- substitutional Ru on the Ir site at the Σ3 (111)[1$\bar{1}$0] symmetric tilt grain boundary of CsCl-type IrAl, one solute per 0.62 nm² of GB, occupying the Ir site that is most compressed: DFT (r2SCAN) (remark: not checked against measurements) E$_{seg}$ relative to a substitutional site in bulk IrAl (negative if bound) 0.64 eV